Computed values

When 3C-SiC [No. 216] is calculated with EDIP (force field), the energy difference ΔE with respect to the P3m1 phase is 0.00 meV/atom.